Computed values

mullite-type Al$_2$Ga$_2$Bi$_2$O$_9$(100) slab, top layer Bi, then Ga, from the bulk band edges by r2SCAN → electron affinity χ 1.8 eV
Sr3Se2S (Immm), (010) surface, ending in Sr3Se2S over Sr3Se2S, from the bulk band edges by r2SCAN+rVV10 → electron affinity χ 2.1 eV
SnPtTh(100) slab (No. 216), top layer a half-occupied layer of Pt, then ThSn, from the bulk band edges by r2SCAN → electron affinity χ 3.4 eV
CaAl2Si2-type Mg$_2$BaAs$_2$(0001) slab, top layer Mg, then As, from the bulk band edges by HSE06 → electron affinity χ 2.5 eV
CuTbS$_2$(010) slab (No. 14), top layer Tb, then S, from the bulk band edges by r2SCAN (remark: 4f levels left out) → electron affinity χ 2.1 eV
AgPdS$_2$O$_8$(100) slab (No. 12), top layer O, then O and S, from the bulk band edges by HSE06 → electron affinity χ 7.5 eV
RuSbAs(010) slab (No. 31), top layer As, then Ru, from the bulk band edges by HSE06 → electron affinity χ 4.9 eV
chalcopyrite GaAgSe$_2$(110) slab, top layer Se, then AgGa, from the bulk band edges by HSE06 → electron affinity χ 4.6 eV
NiNaK$_2$F$_6$(110) slab (No. 139), top layer F, then 2 K, from the bulk band edges by r2SCAN+U → electron affinity χ 5.3 eV
SnCrO$_4$(11-1) slab (No. 14), top layer O, then O and Cr$_2$Sn$_2$O$_4$, from the bulk band edges by HSE06 → electron affinity χ 5.4 eV
VCsF$_4$(10-1) slab (No. 13), top layer a half-occupied layer of Cs$_2$F$_2$, then 3 F, from the bulk band edges by r2SCAN+U → electron affinity χ 2.4 eV
PdAg$_2$F$_6$(101) slab (No. 136), top layer AgF, then F, from the bulk band edges by r2SCAN → electron affinity χ 5.8 eV
SmCuO2 (R-3m), (11-20) surface, ending in SmCuO2 over SmCuO2, from the bulk band edges by r2SCAN (remark: 4f levels left out) → electron affinity χ 1.4 eV
MnFeO$_4$B(010) slab (No. 62), top layer a half-occupied layer of MnFeO$_4$B, then MnFeO$_4$B, from the bulk band edges by HSE06 → electron affinity χ 3.6 eV
TaVO4 (C2/m), (001) surface, ending in 2 O over VO, from the bulk band edges by r2SCAN+U → electron affinity χ 3.6 eV
Y2(SO4)3 (R-3c), (01-12) surface, ending in O over SO2, from the bulk band edges by r2SCAN → electron affinity χ 1.9 eV